DFT results

crystal & space group & theory & real part of the dielectric constant at a wavelength of 633 nm & imaginary part of the dielectric constant at a wavelength of 633 nm \\
\hline
IrRh$_{2}$Y & R$\bar{3}$m, #166 & r2SCAN meta-GGA & -11 & 26 \\